Simulation summary

- Ge2BiSb3Te8 [Pm]: DFT (r2SCAN) (remark: doubtful: the gap is so narrow that the bands may be inverted) CBM effective mass 0.14 m₀
- SrPbTi2O6 [Fm-3m]: DFT (PBEsol) (remark: doubtful) CBM effective mass 0.59 m₀
- 2H-tungsten(IV) sulfide, 2D sheet, 3 layers thick: LDA (VWN) CBM effective mass 0.58 m₀
- Si3CO8 [C2]: DFT (PBEsol) CBM effective mass 0.53 m₀
- ordered SbCl1.5I1.5 [P31m]: revPBE+D3(BJ) CBM effective mass 0.52 m₀
- Sn3S2Se4 [Cm]: DFT (r2SCAN) CBM effective mass 0.31 m₀
- Ga2Al4AsP2Sb3 [Pm]: PW91 CBM effective mass 0.11 m₀
- ordered Mg0.5Cd0.5Cl2 [C2/m]: PBE+D3(BJ) CBM effective mass 0.45 m₀